Simulation summary

* Ti₃AlN₂ [P6₃/mmc], manganese replacing titanium (6-fold site), on 1 of 24 sublattice sites: DFT-r2SCAN DOS within ~0.4 eV of EF 0.444 states/eV per atom, spin polarization near the Fermi level 0.76 %, total magnetic moment per cell 3.017 Bohr magnetons, maximum site-projected spin moment 3.722 Bohr magnetons
* Hf₂ZrRhAu₂Al₃ [Amm2], tantalum replacing zirconium, on 1 of 4 sublattice sites: PET-OMAD-S (machine-learned potential) energy of substitution 1.26 eV
* ordered InP₀.₅Sb₀.₅ [I4̄2d], (110)-oriented surface, 8.8 Å thick layer: rMS-RPBEl calculated E_gap 1.19 eV
* Sn2GeS2Se4 [C2/m], sheet, 1 layer: PET-OMat-S+D3(BJ) (machine-learned potential) formation energy per atom -0.26 eV atom⁻¹
* ordered Mg₀.₅Zn₀.₅S [Pnma], (010)-oriented surface, 7.3 Å thick layer: DFT-PBEsol (remark: doubtful: the cells may differ in a second way, such as a distortion that only some of them made, so their differences needn't come from the stated change) surface energy per unit area 0.48 J m-2
* Nb₃Co₈Pt [P3m1], hafnium replacing niobium (next to 12 Co, 1 Nb and 3 Pt), on 1 of 9 sublattice sites: SOGGA11 (remark: not the ground state; doubtful: it includes the strain energy of another functional's geometry) energy of substitution -0.75 eV
* AgAuCu₂F₁₂ [C2]: DFT (LDA) (remark: doubtful: it includes the strain energy of another functional's geometry) formation energy per atom -1.48 eV atom⁻¹
* CdSn₂O₂Br₂ [C2/m], 2D sheet, N = 2 layers: DFT (LDA) cleavage energy Ecl 0.21 J m-2
* Nb₂Ru₃Al [P4/mmm], neutral antisite niobium on the ruthenium sublattice (8-fold site), 24-atom simulation cell, with respect to the elemental phases: DFT-HSE06 (remark: doubtful: it includes the strain energy of another functional's geometry) defect formation enthalpy ΔHf -0.41 eV
* MgZn₃Se₃Te [P3m1], bismuth replacing tellurium, on 1 of 4 sublattice sites: r2SCAN+D4 (remark: doubtful: it includes the strain energy of another functional's geometry) energy of substitution 1.99 eV
* Hf₂TiCrN₄ [I4̄m2]: SevenNet-0 (machine-learned potential) bulk modulus K 283 GPa
* CaGeO3 perovskite [Pnma], Cr substituting for Ge, 1 in 8: DD-RSH-CAM calculated maximum gap around the Fermi energy 4.395 eV, calculated energy gap between occupied and unoccupied states 4.395 eV, total magnetic moment per cell 2 Bohr magnetons, maximum site-projected spin moment 1.847 Bohr magnetons
* Ti₂Pd₃ [Cmcm], (010)-oriented surface, 4.7 Å thick layer: MEAM (force field) surface energy per unit area 1.87 J m-2
* CaMgSb [I4/mmm], scandium replacing calcium, on 1 of 18 sublattice sites: DFT-PBEsol DOS within ~0.4 eV of EF 0.240 states/eV per atom
* Cu₃SbS₄ [Pmn2₁], ruthenium replacing antimony, on 1 of 4 sublattice sites: HSE12s DOS within ~0.4 eV of EF 0.185 states/eV per atom
* TiSn₂PtSe₈ [P1], neutral interstitial selenium, 24-atom simulation cell, with respect to the elemental phases: rVV10 defect formation enthalpy ΔHf 1.29 eV